Computed values

Rb₂TeAt₆ (I4/m, No. 87), neutral astatine antisite on the tellurium site, simulation box of 36 atoms
functional: r2SCAN
mean outward relaxation of the nearest neighbours around the defect: 0.161 Å
largest displacement of a host atom: 0.377 Å

Mg-Pd-Au-Zn compound Mg₂PdAu₄Zn (P4/mmm, No. 123), neutral zinc antisite on the magnesium site (next to 8 Au and 4 Zn), 32-atom host supercell, chemical potentials taken from the elemental phases
functional: MACE-MPA-0 (machine-learned potential)
E_f: 0.80 eV

Ti₅C₃Si₂ (C2/m, No. 12)
functional: LDA
density of states within about 0.4 eV of the Fermi energy: 0.343 states/eV per atom

hafnium oxide (Hf₃O) (P6₃22, No. 182), (112̄0) surface plane, thickness t = 13.8 Å
functional: r2SCAN
density of states within about 0.2 eV of the Fermi energy: 0.634 states/eV per atom

La-Cu-Sn compound La₃Cu₂Sn₂ (Immm, No. 71)
functional: BEEF-vdW
calculated VBM–CBM gap: 0.00 eV

Nb-Cu-Rh compound Nb₈CuRh₇ (C2/m, No. 12), dopants far apart
functional: MACE-MPA-0 (machine-learned potential)
pair association energy (negative favors association): -0.034 eV

1T-platinum diselenide, beryllium on the platinum site, 1/9 substitution
functional: r2SCAN
remark: doubtful: it includes the strain energy of another functional's geometry
substitution energy E_sub: 0.95 eV

CmO (Fm-3m)
functional: HSE06
remark: not the ground state
largest single-site spin moment (m_max): 6.489 μ_B